Formula, Symmetry, Case, Method, Remark, Result
NH₃-assisted reaction of H2O with Si(SiH₃)₂F-H (Si cluster model) that breaks the Si–H bond in aqueous solution, -, "extra explicit waters: 3, etchant: 1 M, mechanism: associative", PBE0-D3(BJ)/SMD//B3LYP-D4, this method missed its lab check, Gibbs free energy of activation ΔG‡ at 25 °C for the greatest climb from the reactants or any previously reached minimum 42.8 kJ mol⁻¹; log10 of the per-bond transition state theory rate in s⁻¹ at 25 °C in 1 M etchant 5.3
"initially bare monoclinic HfO2(-111), after adding 5.3 HF per nm²", -, "one impact of a neutral 25 eV Ar atom, incidence along the surface normal, impact parameter 1.68 Å with respect to H at 0.8 Å depth and 1.51 Å with respect to O at 1.7 Å depth, surface temperature 0 K, depth counted downward from the top host atom", r2SCAN molecular dynamics, "the total energy wasn't well conserved; one trajectory, not a mean", "E_kin,proj(t = 1.2 fs) 25.04 eV; E_kin,proj(t = 7.1 fs) 25.06 eV; E_kin,proj(t = 13 fs) 24.88 eV; E_kin,proj(t = 18.9 fs) 23.51 eV; E_kin,proj(t = 26.2 fs) 13.70 eV; E_kin,proj(t = 31.7 fs) 0.55 eV"
an O vacancy near the interface of SiO2 on Si(001) (model 3), -, "4.2 Å into the amorphous SiO2 from interface 1, at a site bonded to 2 Si", HSE06, one site in one model; one charge is only metastable; this method missed its lab check, "(+2/0) charge transition level above the VBM of amorphous SiO₂ 1.99 eV; E_CBM(a-SiO₂) − ε(+2/0) 5.48 eV; trap energy E_T − E_V for the +1/0 transition, referenced to the Si valence band -2.77 eV; depth of the (+1/0) transition level below the Si conduction band edge 3.90 eV; (+1/0) charge transition level above the VBM of amorphous SiO₂ 0.92 eV; E_CBM(a-SiO₂) − ε(+1/0) 6.55 eV"
Cu₂Al₃, P-3m1, "free-standing (10-10) slab, 1.14 nm thick,, 10 atomic planes, top and bottom surfaces terminated by aluminum", r2SCAN, -, DOS at E_F 0.283 states/(eV atom)
"(100)-oriented Si₀.₅Ge₀.₅ with every surface dimer passivated as Si–OH and Ge–H, on alternate sides of the dimer row", -, "etch step (*GeH)(*Si)2Si(OH) + HF(g) + HF(g) → (*GeH)(*Si)2SiF + HF(g) + H2O(g) (HF replacing OH, with a second HF as the proton's relay), silicon atom with starting bonds of 1.66 Å to oxygen, 2.35 and 2.36 Å to silicon and 2.47 Å to germanium, losing the 1.66 Å bond, 1.22 nm² simulation cell", HSE06-D3(BJ)//r2SCAN+rVV10 with a CCSD(T) cluster correction, not checked against measurements; one random arrangement of the alloy, E(slab with both reactants co-adsorbed) − E(slab) − ΣE(isolated molecules) -1.26 eV; ΔE (separated reactants → separated products) -0.38 eV; ΔE_rxn from isolated reactants to adsorbed products (before desorption) -1.10 eV; combined desorption energy of the two volatile products 0.72 eV
gas-phase dissociative electron attachment e⁻ + MoCl(NCMe)2 → Mo(NCMe)2 + Cl⁻, -, NCMe: acetonitrile, ωB97M-V//ωB97X-D3(BJ), not checked against measurements, thermodynamic threshold energy at 0 K 1.03 eV
O interstitial near the m-HfO₂(001)/a-SiO₂ interface, -, "depth 5.2 Å in amorphous SiO₂ measured from interface 2, bonds to 1 O and 2 Si in the +1 charge state and to 2 Si in the -2 state", HSE06, one site in one model; a metastable level; this method missed its lab check, 0/-1 transition energy with respect to the valence-band top of monoclinic HfO₂ 2.96 eV; ε(0/-1) below the conduction band minimum of monoclinic HfO₂ 2.72 eV; (0/-1) charge transition level above the VBM of amorphous SiO₂ 3.57 eV; E_CBM(a-SiO₂) − ε(0/-1) 3.91 eV
gas-phase dissociative electron attachment e⁻ + PMe2(OiPr) → PMe(OiPr)⁻ + CH3, -, -, PBE0-D3(BJ)//ωB97X-D3(BJ), not checked against measurements, thermodynamic threshold energy at 0 K 2.53 eV
Ge dangling bond (backed by three Si) with N in place of the Ge near the interface of SiO2 on relaxed Si0.75Ge0.25(001), -, at a depth of 0.6 Å in the Si₀.₇₅Ge₀.₂₅ from interface 2, HISS, one site in one model; not checked against measurements, passivation reaction energy (negative if exothermic) exchanging atoms with N2 molecules and Ge (Fermi level at mid-gap of Si0.75Ge0.25) -1.26 eV
bare β-Si3N4(0001), -, "N atom (bonded to 2 C and Sn; N-C 1.44 Å, N-Sn 2.04 Å) of intact adsorbed Sn(NMe2)4, coverage 0.67 per nm²", PBEsol ΔSCF on r2SCAN+rVV10 geometries, "not checked against measurements; the surface is metastable, as it has a lower form", nitrogen 1s binding energy minus that of nitrogen bonded to 2 carbon atoms and one tin atom in gaseous Sn(NMe2)4 0.60 eV
wurtzite AlN, P6₃mc, "complex of sulfur substituting for nitrogen and zirconium substituting for aluminum, charge 0, spin 1, about C3v symmetry, nucleus: N with 3 Al at 1.83 to 1.87 Å and 1 Zr at 2.12 Å, 2.12 Å from the atom with the most spin, mean of 3 alike", PBEsol on HSE06 geometries, -, a_iso(¹⁴N) -1.10 MHz; nitrogen-14 anisotropic hyperfine parameter (A∥ − a)/2 1.17 MHz; quadrupolar coupling constant C_Q for nitrogen-14 -0.85 MHz; spin-up minus spin-down electron count in the atom's Voronoi cell 0.067 electrons
bare Mo(110) surface, -, "band of the bend of NH bonded to C and two Mo (the 2nd highest in wavenumber of 3 such; one mode per cell) at the reacting site after the step aniline → NHPh* + H* (aniline dissociates at a bond to H), computational cell 1.1 nm² in area", rev-vdW-DF2, such values missed their lab check in r2SCAN+rVV10; the product may have lower forms, harm. freq. 746 cm^-1
amorphous indium gallium zinc oxide with an atomic ratio of In:Ga:Zn = 2:1:3, -, "O atom (neighbours Ga at 1.81 Å (which has 4 O), Zn at 2.03 Å (4 O), In at 2.07 Å (5 O)), pristine structure from quench run 7, 1 eV line broadening, absolute energy scale set by the measured peak of ZnO", LAK with a full core hole on r2SCAN geometries, such values missed their lab check; a learned potential made the glass, O K-edge XANES onset energy at σ = 0.25 Mb 531.70 eV; center of gravity of the O K-edge absorption from 528 to 548 eV 538.70 eV; energy position of peak 1 of 3 in the O K-edge X-ray absorption near-edge structure 533.2 eV; O K-edge XAS peak position (peak 2 of 3) 537.1 eV; O K-edge photoabsorption peak location (no. 3 of 3) 540.1 eV
gaseous AsCl(hmds), -, name: (bis(trimethylsilyl)amido)chloroarsenic, ωB97M-V//ωB97X-D3(BJ), not checked against measurements, EA_adiab 1.62 eV
SiH3Cl adsorbed on Si-terminated PtSi(011) (axes b < a < c) precovered with 3.8 CH2CHCH2 per nm², -, slab area 1.58 × 10⁻¹⁴ cm² per cell, r2SCAN+rVV10//rev-vdW-DF2, the same calculation in rev-vdW-DF2 missed its lab check on clean surfaces, adsorption energy (negative values indicate binding) -0.37 eV; shift in adsorption energy vs. the clean surface (positive if weaker) -0.03 eV
amorphous indium gallium zinc oxide with an atomic ratio of In:Ga:Zn = 5:1:6, -, "Zn atom (bonded to 4 O; 3.28 Å from the defect) at an O vacancy holding one H (charge -1; as H on metal; the missing O was bonded to 4 Zn; nearest metals Zn at 1.8 Å, Zn at 1.9 Å, Zn at 2.1 Å, Zn at 2.1 Å and Ga at 3.5 Å)", HSE06 on r2SCAN geometries, "such values missed their lab check; a learned potential made the glass; it may ionize in a larger cell; metals trap two of the electrons, and in HSE06 such forms are almost never as stable as charge +1", electric quadrupole interaction constant C_Q(⁶⁷Zn) 21.3 MHz